isolated slab with 6 metal-atom layers built from bulk P42/nmc HfO2 in the (101) orientation, indexed with a = 3.6 Å, b = 3.6 Å, c = 5.2 Å, no adsorbates, Ba-doped in the second cation layer, 1 Ba on Hf sites and 1 O vacancy per 45 Å² cell; r2SCAN+rVV10 (remark: this method missed its lab check; the doped film is only metastable; includes the doped film's leaving its phase with the dopants in the middle); E_seg for Ba from the film centre, negative if favourable 0.023 eV per Ba